crystal; space group; functional; bulk modulus K [GPa]
Ti2Ba2S5O; I4/mmm; DFT (PBEsol); 89
WNbSe3Te; P3m1; rVV10; 45